* methyl-terminated amorphous SiO₂ with residual OH (2.8 Si-CH₃ and 1.4 OH per nm²), a model of SiOCH, (diisopropylamino)silane adsorbed, 1.45 nm² slab cell, gas phase at 10 Pa: transition-state theory on r2SCAN+rVV10 (remark: not checked against measurements; one patch of a glass that a learned potential made; the slab may have a lower form) log10 of the equilibrium fractional coverage by the intact molecule, ignoring reactions (250 °C) -8.1
* clean Cu(111) surface, trichloro(cyclopentadienyl)hafnium adsorbed on a full inhibitor layer of acetylacetone (enol) (bound by Hacac → C5H7O2* + ½ H2; 2.7 per nm²), 1.48 nm² slab cell, gas phase at 10 Pa: transition-state theory on rev-vdW-DF2//r2SCAN+rVV10 (remark: not checked against measurements; it binds more strongly between the inhibitors; rates may be too high at low temperature; the inhibitors move aside, over an unknown barrier; with estimated vibrations) log10 of the equilibrium fractional coverage by the intact molecule, ignoring reactions (250 °C) -9.2
* clean W(110) surface, isopropoxodimethylaluminium adsorbed on a full inhibitor layer of (dimethylamino)trimethylsilane (bound by SiMe3(NMe2) → SiC5H14N* + ½ H2; 2.0 per nm²), 1.48 nm² slab cell, gas phase at 10 Pa: transition-state theory on optB88-vdW//r2SCAN+rVV10 (remark: not checked against measurements; with estimated vibrations) log10 of the equilibrium fractional coverage by the intact molecule, ignoring reactions (250 °C) -7.8
* a-Al₂O₃ with a surface OH coverage of 7.2 per nm², MoO2Cl2 adsorbed on a full inhibitor layer of iodoethane (bound by EtI + H* → C2H5* + HI; 4.5 per nm²), less one molecule per cell,, 1.11 nm² slab cell, gas phase at 10 Pa: transition-state theory on rev-vdW-DF2//r2SCAN+rVV10 (remark: not checked against measurements; one patch of a glass that a learned potential made; the slab has a lower form; with estimated vibrations) log10 of the equilibrium fractional coverage by the intact molecule, ignoring reactions (400 °C) -7.5
* bare TiN(100), HfI4 adsorbed, 1.16 nm² cell, gas at 10 Pa: transition-state theory on r2SCAN+rVV10 (remark: not checked against measurements) log10 of the equilibrium fractional coverage by the intact molecule, ignoring reactions (250 °C) 0.0
* a-HfO₂ with a surface OH coverage of 6.7 per nm², bis(ethylcyclopentadienyl)ruthenium adsorbed on a full inhibitor layer of bis(dimethylamino)dimethylsilane (bound by SiMe2(NMe2)2 + H* → SiC4H12N* + C2H7N; 1.7 per nm²), 1.19 nm² slab cell, gas phase at 10 Pa: transition-state theory on r2SCAN+rVV10 (remark: not checked against measurements; one patch of a glass that a learned potential made; with estimated vibrations) log10 of the equilibrium fractional coverage by the intact molecule, ignoring reactions (250 °C) -7.5
* amorphous Si₃N₄ with surface densities of 4.3 NH₂ and 4.3 NH per nm², (ethylcyclopentadienyl)(pyrrolyl)ruthenium adsorbed on a full inhibitor layer of acetylacetone (enol) (bound by Hacac + NH2* → C5H7O2* + NH3; 3.4 per nm²), 1.16 nm² slab cell, gas phase at 10 Pa: transition-state theory on optB88-vdW//r2SCAN+rVV10 (remark: not checked against measurements; one patch of a glass that a learned potential made; the slab has a lower form; with estimated vibrations) log10 of the equilibrium fractional coverage by the intact molecule, ignoring reactions (250 °C) -6.3
* clean Ru(0001) surface, tricarbonyl(trimethylenemethane)ruthenium adsorbed on a full inhibitor layer of 1,3-dimethylimidazol-2-ylidene (bound by IMe → C5H7N2* + ½ H2; 3.8 per nm²), 1.57 nm² slab cell, gas phase at 10 Pa: transition-state theory on rev-vdW-DF2//r2SCAN+rVV10 (remark: not checked against measurements; with estimated vibrations) log10 of the equilibrium fractional coverage by the intact molecule, ignoring reactions (250 °C) -10.2
* hydroxylated monoclinic ZrO₂(1̄11) with 4.5 bridging OH nm⁻², H2O adsorbed on a full inhibitor layer of bis(dimethylamino)dimethylsilane (bound by SiMe2(NMe2)2 + H* → SiC4H12N* + C2H7N; 2.3 per nm²), 1.33 nm² slab cell, gas phase at 10 Pa: transition-state theory on ωB97M-V//r2SCAN+rVV10 (remark: r2SCAN+rVV10 missed its lab check on layers' densities and losses) log10 of the equilibrium fractional coverage by the intact molecule, ignoring reactions (250 °C) -2.6
* clean Mo(110) surface, MoOCl4 adsorbed on a full inhibitor layer of acetylacetone (enol) (bound by Hacac → C5H7O2* + ½ H2; 3.3 per nm²), 1.54 nm² slab cell, gas phase at 10 Pa: transition-state theory on optB88-vdW//r2SCAN+rVV10 (remark: not checked against measurements; each molecule is taken to wait as the bound ion; the adsorbed precursor is ionized, so this holds only at about one per cell; with estimated vibrations) log10 of the equilibrium fractional coverage by the intact molecule, ignoring reactions (400 °C) -0.1
* Cu2O(100) with 5.6 bridging OH per nm² (a model of copper's native oxide), carrying the product of O-H* + Ru(PhEt)(Et-chd) → O-Ru(PhEt)(Et-chd·H)*, H2 adsorbed, 1.43 nm² cell, gas at 10 Pa: transition-state theory on rev-vdW-DF2//r2SCAN+rVV10 (remark: not checked against measurements) log10 of the equilibrium fractional coverage by the intact molecule, ignoring reactions (250 °C) -7.1
* amorphous Ta2O5 with 4.7 OH per nm², bis(ethylcyclopentadienyl)ruthenium adsorbed on a full inhibitor layer of (dimethylamino)trimethylsilane (bound by SiMe3(NMe2) + H* → SiC3H9* + C2H7N; 3.9 per nm²), less one molecule per cell,, 1.27 nm² cell, gas at 10 Pa: transition-state theory on optB88-vdW//r2SCAN+rVV10 (remark: not checked against measurements; crowded by its periodic images; one patch of a glass that a learned potential made; the slab has a lower form; with estimated vibrations) log10 of the equilibrium fractional coverage by the intact molecule, ignoring reactions (250 °C) -5.5